Calculated properties

Crystal; Symmetry; Method; VB1–VB2 splitting [eV]
GaSnF4; C2/m; DFT-r2SCAN; 0.20
NaPmIn2I6; R3; r2SCAN+rVV10; 0.11
C14H13F2N3O2S; P-1; r2SCAN+rVV10; 0.00
RbGe3TaO9; P-6c2; DFT-r2SCAN; 0.01
C13H11N3O7; P21; r2SCAN+rVV10; 0.05
Ca3SiP4; Pnma; DFT-r2SCAN; 0.00
Cs2Ce(BO3)2; R-3m; DFT-r2SCAN; 0.41
NaHg2AcF8; P2/m; DFT-r2SCAN; 0.03
C17H12MnNO4; P-1; r2SCAN+rVV10; 0.16
C13H10N2O; P21; r2SCAN+rVV10; 0.00
In7AlSb8; F-43m; r2SCAN+rVV10; 0.00
LiPb2GaBr6; R3; r2SCAN+rVV10; 0.85
PdSiSe3; C2/m; r2SCAN+rVV10; 0.09
Ra2AcNbO6; C2/m; DFT-r2SCAN; 0.01
C14H14CdO8; P-1; r2SCAN+rVV10; 0.02
Na6Si2Se7; C2/c; r2SCAN+rVV10; 0.00